Calculated properties

Formula  Symmetry  Case  Theory  Remark  Result
the gas-phase ligand exchange SnCl4 + SiH(CH3)3 → SnHCl3 + SiCl(CH3)3  -  -  ωB97X-D3(BJ)  -  ΔS‡ (298 K, 1 bar, singlet path, vs. separated reactants) -160.4 J/(mol K); vibrational zero-point component of Δ‡H on the singlet PES referenced to the separated reactants 2.5 kJ/mol
amorphous indium zinc oxide with an atomic In:Zn ratio of 1:2  -  Zn atom (bonded to 4 O; 3.88 Å from the defect) at an O vacancy (charge +2; the missing O was bonded to 2 In and 2 Zn; nearest metals In at 2.4 Å, Zn at 2.5 Å, Zn at 2.7 Å, In at 2.8 Å and Zn at 2.9 Å)  r2SCAN meta-GGA  not checked against measurements; a learned potential made the glass; includes a lasting rearrangement of the glass; without the cell's charged background, about 0.2 eV higher per unit of positive charge; with the core hole its sign may differ  Zn 1s BE shift (initial state only) vs. mean Zn BE of the defect-free film 0.06 eV; initial-state zinc 1s core-electron binding energy minus that of the same atom without the defect 0.10 eV
α-GaN  -  F_N-Zn_Ga pair, q = +1  r2SCAN meta-GGA  such values missed their lab check, which had only other elements  ΔEB(Ga 2p) relative to the perfect crystal (initial state, mean of 3 atoms 2.7 Å from the defect centre) 1.16 eV; ΔEB(Ga 2p) relative to the perfect crystal (initial state, mean of 2 atoms 3.8 Å from the defect centre) 0.15 eV; ΔEB(Ga 2p) relative to the perfect crystal (initial state, mean of 2 atoms 4.0 Å from the defect centre) 0.17 eV
titanium interstitial (Ti_i) in the vicinity of the Si(001)–SiO2 interface (structural model 2)  -  1.0 Å into the Si from interface 1, bonded to 3 O + 1 Si at charge +2, bonded to 3 O + 1 Si at charge -1, Fermi level at the VBM of Si, against hcp Ti  HISS  one site in one model; not converged with the cell's size; a hybrid's energy for a metal is a doubtful reference; not checked against measurements  defect formation energy in charge state +2 -0.49 eV
Co  P63/mmc  free-standing 0.79 nm thick (0001) film, 4 atomic layers, with 9.6 N atoms/nm² adsorbed in an ordered layer on the top face  r2SCAN on rescaled PBEsol geometries  this method missed its lab check on elements' work functions  WF (avg. of top and bottom faces) 5.63 eV
(0001) face of alpha-quartz SiO2 bearing 9.7 geminal silanols per square nanometer  -  etch step (*O)SiF3 + CH3F(g) → *OCH3 + SiF4(g) (CH3F breaking the last Si-O back bond; once the site has reacted with 1 HF), periodic slab with a lateral area of 1.44 nm²  HSE06-D3(BJ)//r2SCAN+rVV10  not checked against measurements; other bonds change too  reaction energy from separated reactants to separated products 0.37 eV; ΔE (separated reactants → adsorbed products) 0.10 eV
CoSi  P213  migration of the H interstitial, tunneling neglected, 1 bar H2, assuming a dilute solution and no compound formation  RPBE + harmonic transition-state theory on rescaled r2SCAN geometries and vibrations  not checked against measurements; one hop wasn't confirmed by a DFT saddle, so a barrier may be higher  log10 P (permeability in atoms/m/s, T = 100 °C) -5.8; log10 P (permeability in atoms/m/s, T = 400 °C) 5.4; log10 P (permeability in atoms/m/s, T = 800 °C) 10.6
reaction Ni(CH3N(CH3)CH2C(CH3)O)(dmap)* → Ni(dmap)* + CH3N(CH3)CH2C(CH3)O* on Al-terminated Ni2Al3(10-11)  -  dmap: 1-dimethylamino-2-propoxide  optB88-vdW//rev-vdW-DF2  the same calculation in rev-vdW-DF2 missed its lab check; a bond is so stretched that an adsorbate may be little more than its pieces  reaction barrier measured from the adsorbed reactant 0.91 eV
interstitial H in amorphous In-W-Zn-O with an In:W:Zn atomic ratio of 3:1:2  -  155-atom model no. 1  r2SCAN + transition-state theory  a learned potential made the glass; the activation energy is too high, to judge by measurements on In-Ga-Zn oxides  activation energy Ea for diffusion of the defect with charge +1 between 100 and 400 °C 1.01 eV; log10 of the diffusion pre-exponential factor D0 in cm²/s, charge state +1, 100 to 400 °C -2.1
ZnInGaO4  R3m  Ce_Ga defect, modeled as ordered, q = +1 defects at 1E20/cm³, 300 K, single-mode relaxation-time approximation, no phonon scattering by electrons or holes  PBEsol (partly with r2SCAN force constants) + T-matrix and Boltzmann transport  the same calculation in r2SCAN missed its lab check on dopants that give free carriers; the defect's scattering is probably a little low; the real, disordered material conducts heat much less well  phonon frequency at 50% cumulative lattice thermal conductivity 1.3 THz; phonon mean-free-path threshold below which 50% of heat conduction occurs 230 nm
N2 adsorbed on Ru(0001) precovered with 1,5-cyclooctadiene at 1.3 molecules per nm²  -  1.59 nm² cell, cod: 1,5-cyclooctadiene  RPBE//rev-vdW-DF2  the same calculation in rev-vdW-DF2 missed its lab check on clean surfaces; the clean surface's cell may differ in width  ΔΔE_ads vs. clean surface (positive = weaker binding) -0.01 eV
a-Y2Si2O7  -  one N2 molecule, at one cell's bottleneck, in a ring of 2 Y, 3 Si and 5 O atoms, centred 1.74 Å from the nearest atom of the undisturbed glass, closest contact N to O 2.35 Å  r2SCAN+rVV10  a learned potential made the glass; bonds of the glass change; a lower path may be missing  length of the jump through the saddle point 5.1 Å; max net atomic shift over the hop (glass atoms only) 0.8 Å; saddle-point energy of that single hop relative to its higher-energy endpoint (lower-precision settings) 1.82 eV; single-jump Ea from the more stable side (coarser settings) 2.68 eV